Formula & Space group & Theory & Result \\
\hline
BiCs4Cu2P & #38 & HSE06 hybrid DFT & mass density 4.875 g/cc; ⟨d_NN⟩ 2.987 Å; cell parameter a 6.762 Å; cell length b 11.59 Å; c-axis length 7.813 Å; mean first-shell distance at the Cu site 2.215 Å \\
Ni9TiYZr & #160 & DFT (PBEsol) & average volume per atom 12.8 Å^3/atom \\